First-principles data

Calculations on tris(cyclopentadienyl)lanthanum adsorbed on a full inhibitor layer of butanethiol (bound by BuSH → C4H9S* + ½ H2; 5.6 per nm²), less one molecule per cell, on bare TiN(100) (1.78 nm² cell) with optB88-vdW//r2SCAN+rVV10 (remark: not checked against measurements; the reference layer relaxed to a lower form) yield a molecular adsorption energy (negative if bound) of -1.04 eV. With RPBE//r2SCAN+rVV10, we obtain for the reaction CoCp(CO)2 → Co(CO)2* + C5H5* (CoCp(CO)2 = dicarbonyl(cyclopentadienyl)cobalt) on bare copper(111) (0.88 nm² cell) (remark: r2SCAN+rVV10 missed its lab check on barriers; a lower path may exist; a structure isn't fully relaxed; its electronic state is in doubt; the path was followed in a higher electronic state; the saddle may be that of another motion) an activation barrier relative to the adsorbed state of 0.67 eV and a transition-state energy relative to the separated reactants of 1.34 eV.